First-principles data

compound; space group; system; theory; result
Al₂NP; P4̄m2, no. 115; -; r²SCAN+D3(BJ); static dielectric constant κ 10.7
SrLaPSe; R3m, no. 160; under biaxial strain of +1.6% in the (0001) plane, other dimensions fixed; DFT-HSE06; theoretical lowest direct bandgap 1.998 eV